Computed values

compound & space group & case & functional & remark & result \\
\hline
L12 Cu$_3$Au & - & - & r²SCAN & doubtful & ⟨v$_F$⟩ 9.036 10⁵ m/s \\
Sc2Ni2SnTe & R3m & (11-20) surface, 8.6 Å film & PBEsol & - & E$_{surf}$ 1.48 J/m^2 \\
antifluorite Mg2Sn & Fm-3m & (111) surface, 11.8 Å film & r²SCAN & - & E$_{surf}$ 0.51 J/m^2 \\
AgSiF6 & #2 & - & vdW-DF-cx & - & average volume per atom 11.9 Å3/atom \\
tetragonal CsAuI$_3$ & I4/mmm, tetragonal & Te substitutional on I (Te$_\text{I}$) (site 2 of 2), Te doping level: 8.33% & PBE & doubtful & d$_{avg}$ (doped site to nearest atom) 2.751 Å \\
ScSiGeNbTe$_8$ & Cm, monoclinic & - & r²SCAN & doubtful: it includes the strain energy of another functional's geometry & ΔE$_{mix}$ vs. Cm ScGe$_2$NbTe$_8$ and Cm ScSi$_2$NbTe$_8$ 9.582 meV/atom \\
BAlN$_2$ & P3m1, trigonal & - & PBE+D4 & - & average volume per atom 8.3 Å3/atom \\
CoFe (010) surface & P2$_1$/m, monoclinic & 12.0 Å slab & PBEsol & doubtful: it includes the strain energy of another functional's geometry & E$_{surf}$ 2.92 J/m^2 \\